First-principles data

orthorhombic Mn4NbHf3 [Pmmm, No. 47] / r²SCAN / Curie temp. 547 K / energy width of the spin-wave spectrum 518 meV / spin-wave stiffness 594 meV Å² / Aex 11 pJ/m